Computed values

Calculations on the reaction GeH4(g) + Cl* → H* + GeH3Cl(g) (exchange with a surface group; the two bonds swap partners) at a surface Si atom on Cl-terminated Si(001)-(2×1) under +1.5% in-plane strain (2.44 nm² cell) with r2SCAN+rVV10 yield a H–Si distance for the bond formed in the reaction, in the product of 1.49 angstrom.